Computed values

1. LuScPt2Bi2 (space group R3m): r2SCAN meta-GGA unit-cell edge length a 4.635 Å, unit-cell parameter c 22.72 Å
2. Hf2CSn MAX phase, O dopant on a C site, 1 out of 8: r2SCAN meta-GGA unit-cell edge length a 3.310 Å, unit-cell parameter c 14.44 Å, average distance from the dopant site to its 6 nearest neighbors 2.315 Å, change in cell volume per atom -0.855 %